DFT results

At the DFT-HSE06 level, a neutral Te vacancy (site 6 of 6) in Mg3Cd2HgTe6 (space group Cm) (36-atom cell, from the pure elements) shows an E$_f$ of 3.5 eV.
According to DFT (LDA), a neutral Sn vacancy (site 5 of 5) in Sn7ZnO8 (space group Amm2) (32-atom cell, from the pure elements) (remark: doubtful: it includes the strain energy of another functional's geometry) has an E$_f$ of 3.0 eV.
According to DFT-HSE06, neutral antisite Zn on the Ag sublattice (next to 12 Ag, 1 Ca and 1 Zn) in Ag11 Ca1 Zn1 (space group P$\bar{1}$, triclinic) (relative to the pure elements, supercell of 26 atoms) (remark: doubtful: it includes the strain energy of another functional's geometry) has an E$_f$ of 0.0 eV.
At the DFT-PBEsol level, a neutral vacant O site (site 1 of 6) in O8 Ti3 W1 (space group Pmm2, orthorhombic) (relative to the pure elements, supercell of 24 atoms) shows an E$_f$ of 3.5 eV.
According to DFT-HSE06, a neutral vacant Pt site in Ga8 Pt6 Si1 (space group R$\bar{3}$, rhombohedral) (relative to the pure elements, supercell of 30 atoms) (remark: doubtful: it includes the strain energy of another functional's geometry) has an E$_f$ of 2.3 eV.
At the DFT (LDA) level, neutral antisite Cu on the Sn sublattice in Cu4 Ge3 Sn1 Sr2 (space group P$\bar{4}$m2, tetragonal) (relative to the pure elements, supercell of 40 atoms) (remark: doubtful: it includes the strain energy of another functional's geometry) shows an E$_f$ of 1.0 eV.
According to SevenNet-l3i5 (machine-learned potential), neutral antisite Ga on the Pd sublattice (next to 2 Ga, 2 Ge and 8 Pd) in Ga2 Ge1 Pd8 (space group Immm, orthorhombic) (relative to the pure elements, supercell of 33 atoms) has an E$_f$ of -0.4 eV.
At the AM05 level, a neutral vacant Hg site (site 1 of 2) in Cd2 Hg2 Mg1 Te5 (space group Cm, monoclinic) (relative to the pure elements, supercell of 30 atoms) (remark: doubtful: it includes the strain energy of another functional's geometry) shows an E$_f$ of 2.0 eV.
At the BEEF-vdW level, a neutral Cu-on-Ti antisite (next to 8 Al and 4 Ti) in Ti5Cu2Al3 (space group P-1) (30-atom cell, from the pure elements) (remark: doubtful: it includes the strain energy of another functional's geometry) shows an E$_f$ of 0.7 eV.
At the PET-OMat-S (machine-learned potential) level, a neutral H vacancy (site 2 of 3) in LiH3NI (space group P21) (48-atom cell, from the pure elements) (remark: doubtful: it includes the strain energy of another functional's geometry) shows an E$_f$ of 2.5 eV.
At the DFT-r2SCAN level, a neutral Zn-on-B antisite in LaIr2Zn2B (space group P4/mmm) (24-atom cell, from the pure elements) shows an E$_f$ of 2.2 eV.
According to DFT-PBEsol, neutral antisite Ta on the Nb sublattice in Nb1 Ta1 W6 (space group P4/mmm, tetragonal) (relative to the pure elements, supercell of 32 atoms) has an E$_f$ of -0.1 eV.
According to GAM, neutral antisite Mn on the Y sublattice in Mn1 Ni1 O6 Y2 (space group C2/m, monoclinic) (relative to the pure elements, supercell of 40 atoms) (remark: doubtful: it includes the strain energy of another functional's geometry) has an E$_f$ of 4.9 eV.
At the TM level, a neutral vacant Mo site (next to 12 Fe and 4 Mo) in Fe8 Mo3 Sc1 (space group P3m1, trigonal) (relative to the pure elements, supercell of 36 atoms) (remark: doubtful: it includes the strain energy of another functional's geometry) shows an E$_f$ of 4.0 eV.
At the SevenNet-0 (machine-learned potential) level, a neutral Te vacancy in Ti2Te (space group I4/mmm) (27-atom cell, Ti-rich) shows an E$_f$ of 1.4 eV.
According to r2SCAN+SOC, a neutral vacant Zr site (next to 8 Au and 4 Zr) in Au2 In1 Zr3 (space group P4/mmm, tetragonal) (relative to the pure elements, supercell of 24 atoms) (remark: doubtful: it includes the strain energy of another functional's geometry) has an E$_f$ of 2.1 eV.
According to optB88-vdW, neutral antisite Pd on the Pt sublattice (12-fold site) in Al1 Pd1 Pt2 (space group Fmmm, orthorhombic) (relative to the pure elements, supercell of 32 atoms) (remark: doubtful: it includes the strain energy of another functional's geometry) has an E$_f$ of 0.1 eV.
At the BEEF-vdW level, a neutral interstitial He atom in Fe1 Pd6 Zn5 (space group C2/m, monoclinic) (relative to the pure elements, supercell of 24 atoms) (remark: doubtful: it includes the strain energy of another functional's geometry) shows an E$_f$ of 4.5 eV.
According to DFT-PBEsol, a neutral native Sb interstitial in Ba1 Ir1 O6 Sb1 (space group P312, trigonal) (relative to the pure elements, supercell of 27 atoms) has an E$_f$ of -1.8 eV.
At the DFT-r2SCAN level, neutral antisite Y on the Sc sublattice (site 2 of 2) in N2 Sc1 Y1 (space group C2/m, monoclinic) (relative to the pure elements, supercell of 32 atoms) shows an E$_f$ of 0.5 eV.
According to DFT-PBEsol, neutral antisite In on the Sb sublattice (next to 6 In and 2 Sb) in As1 In6 Sb5 (space group Amm2, orthorhombic) (relative to the pure elements, supercell of 24 atoms) has an E$_f$ of 0.2 eV.
At the DFT-PBEsol level, a neutral vacant Ca site (9-fold site) in Ca3 Ge3 Pt2 (space group P2$_1$/m, monoclinic) (relative to the pure elements, supercell of 32 atoms) shows an E$_f$ of 2.9 eV.
According to r2SCAN+D4, neutral antisite In on the Al sublattice (next to 1 As and 3 P) in Al1 As1 In1 P1 (space group Cm, monoclinic) (relative to the pure elements, supercell of 36 atoms) (remark: doubtful: it includes the strain energy of another functional's geometry) has an E$_f$ of 0.5 eV.
According to DFT (LDA), a neutral native Br interstitial in Br6 Cd1 Na2 Sn1 (space group R3, rhombohedral) (relative to the pure elements, supercell of 30 atoms) (remark: doubtful: it includes the strain energy of another functional's geometry) has an E$_f$ of -0.1 eV.